Calculated properties

Within HSE12, CuMnAs (P4/nmm, No. 129) (remark: not the ground state; doubtful: it relaxed to a cell whose proportions differ from the given one's by over 8%) is found to have a calculated band gap of 0.00 eV.
TaRe2MoP4 (P3m1) was studied in hybrid DFT (HSE06), where its calculated band gap equals 0.00 eV.